{"compound": "Mo₆PtGa", "space_group": "Pm3̄, No. 200", "system": "neutral Pt vacancy (V_Pt), 32-atom cell, chemical potentials of the pure elements", "method": "DFT-PBEsol", "formation energy E_f [eV]": 4.34}
{"compound": "CrIrNi (010)", "space_group": "P2₁/m, No. 11", "system": "6.2-Å-thick slab", "method": "vdW-DF-cx", "N(E) within ~0.2 eV of E_F [states/eV per atom]": 1.234}
{"compound": "HfZrCS", "space_group": "P-3m1", "method": "DFT-HSE06", "N(E) within ~0.4 eV of E_F [states/eV per atom]": 0.174}
{"compound": "In3Te", "space_group": "R-3m", "system": "(11-20) surface, 8.2 Å film", "method": "DFT (LDA)", "remark": "doubtful: it includes the strain energy of another functional's geometry", "surface energy [J m-2]": 0.44}
{"compound": "MnAlB", "space_group": "C2/m", "method": "DFT-PBEsol", "bulk modulus B [GPa]": 197}
{"compound": "ordered Ge₀.₅Si₄.₅C", "space_group": "Pmm2, No. 25", "method": "DFT-r2SCAN", "a-axis lattice constant [Å]": 3.603, "unit cell dimension b [Å]": 3.604, "lattice parameter c [Å]": 15.30}
{"compound": "Sc₂CuGe₂", "space_group": "C2/m, No. 12", "method": "DFT-r2SCAN", "a-axis lattice constant [Å]": 10.05, "unit cell dimension b [Å]": 4.053, "lattice parameter c [Å]": 9.646, "D_calc [g/cm³]": 5.708, "mean distance to the closest neighbouring atom [Å]": 2.558, "angle β between the conventional lattice vectors a and c [degrees]": 117.8}
{"compound": "Ti₂RuCoSi₂ (100)", "space_group": "Pmn2₁, No. 31", "system": "7.6-Å-thick slab", "method": "r2SCAN+rVV10", "surface energy [J m-2]": 2.90}
{"compound": "ZnAlGaSe₄", "space_group": "Imma, No. 74", "method": "DFT-PBEsol", "θ_D from the mean sound velocity [K]": 293.6, "directional harmonic mean hole mass ⟨1/m_h*⟩⁻¹ [m₀]": 0.532, "highest Γ-point phonon frequency of the simulation cell [cm-1]": 351.8}
{"compound": "AgInSe2", "space_group": "R-3m", "system": "Cl substituting for Se, 1 in 26", "method": "DFT-PBEsol", "substitution energy E_sub [eV]": -0.92}
{"compound": "RuCoNi (100)", "space_group": "C2/m, No. 12", "system": "5.2-Å-thick slab", "method": "HISS", "magnetic moment per atom [Bohr magnetons per atom]": 1.62}
{"compound": "Sc₆N₅", "space_group": "C2/m, No. 12", "system": "neutral N vacancy (V_N) (site 3 of 3), supercell of 33 atoms", "method": "DFT-r2SCAN", "N(E) within ~0.4 eV of E_F [states/eV per atom]": 0.271}